Tellurium substituting for oxygen in baddeleyite-type HfO2 (charge state +1, total spin 1/2, O site with CN = 3 (avg. O–Hf 2.08 Å), point group ≈ C1) was studied in r²SCAN on HSE06 geometries (remark: this charge is never the stable one), where its total spin population on the Hf atoms equals 0.12 electrons, its total spin population on the O atoms equals 0.43 electrons and its total spin population on the Te atoms equals 0.45 electrons.